## one Hf atom on free-standing monolayer 1H-MoSe2 with two neighbouring empty Se columns, where it lands, in a periodic sheet of 77 atoms
r2SCAN+rVV10 results
HOMO energy relative to the vacuum level on the atom's side: -5.06 eV
bottom empty electronic level, measured from the vacuum level on the side where the atom sits: -4.62 eV

## one Sc adatom on free-standing monolayer h-BN with a four-atom hole (one N and its three neighbours) whose 6 rim atoms each carry one H, where it lands, in a periodic sheet of 74 atoms
HSE06+rVV10 on r2SCAN+rVV10 geometries results
HOMO energy relative to the vacuum level on the atom's side: -3.67 eV
bottom empty electronic level, measured from the vacuum level on the side where the atom sits: -1.76 eV

## one Cd adatom on free-standing monolayer 1T-PtSe$_{2}$ with one Pt vacancy, where it lands from above, in a periodic sheet of 47 atoms
HSE06+rVV10 on r2SCAN+rVV10 geometries results
HOMO energy relative to the vacuum level on the atom's side: -5.29 eV
bottom empty electronic level, measured from the vacuum level on the side where the atom sits: -4.28 eV

## one Ta atom on free-standing monolayer 1H-MoTe2 with O in place of one Te of the upper face, where it lands from above, in a periodic sheet of 63 atoms
HSE06+rVV10 on r2SCAN+rVV10 geometries results
HOMO energy relative to the vacuum level on the atom's side: -5.05 eV
bottom empty electronic level, measured from the vacuum level on the side where the atom sits: -4.34 eV